According to ωB97M-V//r²SCAN+rVV10, the reaction Zr* + 4 F* + 3 SiH4(g) → ZrH3F(g) + 3 SiH3F(g) at the added Zr atom (originally bonded to 6 F) on β-ZrF4(100) with one ZrF4 adunit (1.54 nm^2 surface supercell) (remark: r2SCAN+rVV10 missed its lab check on which materials etch) has an energy of the overall reaction per atom removed of 5.45 eV.
At the rev-vdW-DF2//r²SCAN+rVV10 level, the reaction Sn* + 4 F* + 2 CH3COOH(g) → Sn vacancy + SnF2(CH3COO)2(g) + 2 HF(g) at a top Sn atom (originally bonded to 6 F) on SnF4 surface with (001) orientation (1.65 nm^2 surface supercell) (remark: r2SCAN+rVV10 missed its lab check on which materials etch) shows an energy of the overall reaction per atom removed of 2.65 eV.
According to ωB97M-V//r²SCAN+rVV10, the etch reaction ScF3(s) + 2 Hdmae(g) → ScF(dmae)2(g) + 2 HF(g) (dmae = 2-dimethylaminoethoxide) of solid ScF3 in Pm-3m (remark: only r2SCAN+rVV10 has a lab check's verdict) has an energy of the overall reaction per atom removed of 3.14 eV.
According to rev-vdW-DF2//r²SCAN+rVV10, the reaction Al* + 3 F* + N2H4(g) → Al vacancy + AlF3(N2H4)(g) at a top Al atom (originally bonded to 3 O and 3 F) on fluorinated α-Al2O3(0001), with 15.3 F per nm² (1.37 nm² cell) (remark: not checked against measurements) has an energy of the overall reaction per atom removed of 2.29 eV.
At the r²SCAN+rVV10 level, the etch reaction SrF2(s) + PEt3(g) → SrF2(PEt3)(g) of solid SrF2 in Fm-3m shows an energy of the overall reaction per atom removed of 3.78 eV.
According to RPBE//r²SCAN+rVV10, the reaction Cu* + 2 Cl* + NH3(g) → Cu vacancy + CuCl(NH2)(g) + HCl(g) at a top Cu atom (originally bonded to 4 Cl) on CuCl2 surface with (001) orientation (1.67 nm^2 surface supercell) (remark: r2SCAN+rVV10 missed its lab check on which materials etch; a lower magnetic state may exist; its electronic state is in doubt) has an energy of the overall reaction per atom removed of 1.73 eV.
At the RPBE//r²SCAN+rVV10 level, the etch reaction NiF2(s) + PMe3(g) → NiF2(PMe3)(g) of bulk NiF2 in P42/mnm (remark: only r2SCAN+rVV10 has a lab check's verdict; a structure isn't fully relaxed; another spin state is close in energy) shows an energy of the overall reaction per atom removed of 0.23 eV.
According to r²SCAN+rVV10, the reaction Ga* + 3 F* + 2 Si(CH3)3(OCH3)(g) → Ga vacancy + GaF(OCH3)2(g) + 2 SiF(CH3)3(g) at a top Ga atom (originally bonded to 6 F) on GaF3(01-12) (6-fold coordinated site) (2.01 nm^2 surface supercell) (remark: this method missed its lab check on which materials etch) has an energy of the overall reaction per atom removed of 4.04 eV.
According to r²SCAN+rVV10, the reaction Hf* + 4 F* + 2 NH3(g) → Hf vacancy + HfF2(NH2)2(g) + 2 HF(g) at a top Hf atom (originally bonded to 6 F; already out on the surface, 6.3 Å from its lattice site) on fluorinated (-111)-oriented slab of monoclinic HfO2 with 18.3 × 10¹⁴ fluorine atoms per cm² (on a reconstructed surface, cell area 1.31 nm²) (remark: this method missed its lab check on which materials etch; the surface has many rebuilt forms, and lower ones may exist; the surface is metastable, as it has a lower form) has an energy of the overall reaction per atom removed of 5.01 eV.
According to r²SCAN+rVV10, the reaction Cd* + 2 F* + 2 C2H6(g) → Cd vacancy + Cd(C2H5)2(g) + 2 HF(g) at a top Cd atom (originally bonded to 7 F) on CdF2 surface with (111) orientation (1.50 nm^2 surface supercell) (remark: this method missed its lab check on which materials etch) has an energy of the overall reaction per atom removed of 6.50 eV.
At the HSE06-D3(BJ)//r²SCAN+rVV10 level, the reaction Y* + 3 F* + 2 SiCl4(g) → YFCl2(g) + 2 SiFCl3(g) at the added Y atom (originally bonded to 6 F) on YF3(010) slab with one more YF3 unit (1.66 nm^2 surface supercell) (remark: r2SCAN+rVV10 missed its lab check on which materials etch) shows an energy of the overall reaction per atom removed of 2.39 eV.
At the RPBE//r²SCAN+rVV10 level, the etch reaction PdCl2(s) + CF3COOH(g) → PdCl(CF3COO)(g) + HCl(g) of solid PdCl2 in Pnnm (remark: only r2SCAN+rVV10 has a lab check's verdict) shows an energy of the overall reaction per atom removed of 1.73 eV.
At the HSE06-D3(BJ)//r²SCAN+rVV10 level, the reaction Hf* + 4 F* + 2 CO(g) → Hf vacancy + HfF4(CO)2(g) at a top Hf atom (originally bonded to 6 F) on amorphous HfOF2 (a-HfOF2) (1.39 nm^2 surface supercell) (remark: not checked against measurements; one site of one small amorphous model) shows an energy of the overall reaction per atom removed of 2.00 eV.
According to r²SCAN+rVV10, the reaction Y* + 3 F* + 2 pyridine(g) → Y vacancy + YF3(py)2(g) (py = pyridine) at a top Y atom (originally bonded to 3 O and 3 F) on fluorinated bixbyite Y2O3(111), with 3.1 F per nm² (1.94 nm² cell) (remark: not checked against measurements) has an energy of the overall reaction per atom removed of 6.15 eV.
According to RPBE//r²SCAN+rVV10, the reaction Zr* + 4 F* + 4 SiBr4(g) → Zr vacancy + ZrBr4(g) + 4 SiFBr3(g) at a top Zr atom (originally bonded to 6 F) on amorphous ZrF4 (a-ZrF4) (1.39 nm^2 surface supercell) (remark: r2SCAN+rVV10 missed its lab check on which materials etch; one site of one small amorphous model) has an energy of the overall reaction per atom removed of 0.44 eV.
At the r²SCAN+rVV10 level, the reaction Ga* + 3 HCl(g) + DME(g) → Ga vacancy holding 3 H + GaCl3(DME)(g) (DME = 1,2-dimethoxyethane) at a top Ga atom (originally bonded to 3 O) on bare β-Ga2O3(010) (1.37 nm² cell) (remark: not checked against measurements; the surface is metastable, as it has a lower form) shows an energy of the overall reaction per atom removed of -5.05 eV.
According to ωB97M-V//r²SCAN+rVV10, the etch reaction 1/2 Fe2O3(s) + 3 CH3OH(g) → Fe(OCH3)3(g) + 1.5 H2O(g) of solid Fe2O3 in R-3c (remark: only r2SCAN+rVV10 has a lab check's verdict) has an energy of the overall reaction per atom removed of 2.25 eV.
According to r²SCAN+rVV10, the etch reaction MgO(s) + 2 CH3SH(g) → Mg(SCH3)2(g) + H2O(g) of solid MgO in Fm-3m has an energy of the overall reaction per atom removed of 3.35 eV.
According to rev-vdW-DF2//r²SCAN+rVV10, the reaction Co* + 2 F* + 2 Sn(acac)2(g) → Co vacancy + Co(acac)2(g) + 2 SnF(acac)(g) at a top Co atom (originally bonded to 5 F) on CoF2(110) (1.25 nm² cell) (remark: r2SCAN+rVV10 missed its lab check on which materials etch; another spin state is close in energy; its electronic state is in doubt) has an energy of the overall reaction per atom removed of 1.42 eV.
At the ωB97M-V//r²SCAN+rVV10 level, the etch reaction TiO2(s) + 4 Htfac(g) → Ti(tfac)4(g) + 2 H2O(g) (tfac = trifluoroacetylacetonate) of solid TiO2 in P42/mnm (remark: only r2SCAN+rVV10 has a lab check's verdict) shows an energy of the overall reaction per atom removed of 0.37 eV.
At the ωB97M-V//r²SCAN+rVV10 level, the etch reaction MgF2(s) + CH3COOH(g) → MgF(CH3COO)(g) + HF(g) of solid MgF2 in P42/mnm (remark: only r2SCAN+rVV10 has a lab check's verdict) shows an energy of the overall reaction per atom removed of 3.71 eV.
At the ωB97M-V//r²SCAN+rVV10 level, the reaction Cu* + Cl* + CH3SH(g) → Cu vacancy + Cu(SCH3)(g) + HCl(g) at a top Cu atom (originally bonded to 3 Cl) on CuCl surface with (110) orientation (1.60 nm^2 surface supercell) (remark: r2SCAN+rVV10 missed its lab check on which materials etch; the whole slab distorted, so it may not be the real surface) shows an energy of the overall reaction per atom removed of 3.22 eV.
According to RPBE//r²SCAN+rVV10, the reaction Sn* + 4 F* + 4 CH3SH(g) → Sn vacancy + Sn(SCH3)4(g) + 4 HF(g) at a top Sn atom (originally bonded to 5 O and 1 F) on fluorinated (110) surface of rutile SnO2 bearing 9.3 F atoms per nm² (1.29 nm^2 surface supercell) (remark: r2SCAN+rVV10 missed its lab check on which materials etch; sensitive to the slab's thickness) has an energy of the overall reaction per atom removed of 2.37 eV.
At the rev-vdW-DF2//r²SCAN+rVV10 level, the etch reaction LaCl3(s) + 2 N2H4(g) → LaCl3(N2H4)2(g) of bulk LaCl3 in P63/m (remark: only r2SCAN+rVV10 has a lab check's verdict) shows an energy of the overall reaction per atom removed of 0.77 eV.
At the RPBE//r²SCAN+rVV10 level, the reaction Mn* + 2 Cl* + 2 HI(g) → Mn vacancy + MnI2(g) + 2 HCl(g) at a top Mn atom (originally bonded to 5 Cl) on MnCl2(10-14) (1.58 nm² cell) (remark: r2SCAN+rVV10 missed its lab check on which materials etch) shows an energy of the overall reaction per atom removed of 0.84 eV.
At the rev-vdW-DF2//r²SCAN+rVV10 level, the reaction Al* + 3 F* + 3 HI(g) → Al vacancy + AlI3(g) + 3 HF(g) at a top Al atom (originally bonded to 6 F) on sixfold-coordinated site on the α-AlF3 (01-12) surface (1.92 nm^2 surface supercell) (remark: r2SCAN+rVV10 missed its lab check on which materials etch) shows an energy of the overall reaction per atom removed of 5.82 eV.
According to r²SCAN+rVV10, the reaction Pb* + 2 F* + SiCl4(g) → Pb vacancy + PbFCl(g) + SiFCl3(g) at a top Pb atom (originally bonded to 7 F) on β-PbF2 (111) surface (1.35 nm^2 surface supercell) (remark: this method missed its lab check on which materials etch; may include a rearrangement of the surface; the vacancy's form may be peculiar to r2SCAN+rVV10) has an energy of the overall reaction per atom removed of 1.91 eV.
At the HSE06-D3(BJ)//r²SCAN+rVV10 level, the etch reaction ZnF2(s) + Hdmae(g) → ZnF(dmae)(g) + HF(g) (dmae = 2-dimethylaminoethoxide) of solid ZnF2 in P42/mnm (remark: only r2SCAN+rVV10 has a lab check's verdict) shows an energy of the overall reaction per atom removed of 2.28 eV.
According to ωB97M-V//r²SCAN+rVV10, the reaction La* + 3 F* + 3 H2O(g) → La vacancy + La(OH)3(g) + 3 HF(g) at a top La atom (originally bonded to 9 F) on LaF3 surface with (0001) orientation (1.33 nm^2 surface supercell) (remark: r2SCAN+rVV10 missed its lab check on which materials etch) has an energy of the overall reaction per atom removed of 8.58 eV.
At the rev-vdW-DF2//r²SCAN+rVV10 level, the reaction Ca* + 2 F* + 2 Ga(NMe2)3(g) → Ca vacancy + Ca(NMe2)2(g) + 2 GaF(NMe2)2(g) at a top Ca atom (originally bonded to 7 F) on CaF2 surface with (111) orientation (1.52 nm^2 surface supercell) (remark: r2SCAN+rVV10 missed its lab check on which materials etch) shows an energy of the overall reaction per atom removed of 7.80 eV.
According to RPBE//r²SCAN+rVV10, the etch reaction CrF3(s) + 2 Hhfac(g) → CrF(hfac)2(g) + 2 HF(g) of solid CrF3 in R-3c (remark: only r2SCAN+rVV10 has a lab check's verdict) has an energy of the overall reaction per atom removed of 0.86 eV.
At the r²SCAN+rVV10 level, the reaction Fe* + 2 Cl* + 2 CO(g) → Fe vacancy + FeCl2(CO)2(g) at a top Fe atom (originally bonded to 5 Cl) on FeCl2 surface with (10-14) orientation (1.50 nm^2 surface supercell) (remark: not checked against measurements; includes a rearrangement of the surface; the vacancy's form may be peculiar to r2SCAN+rVV10) shows an energy of the overall reaction per atom removed of 0.57 eV.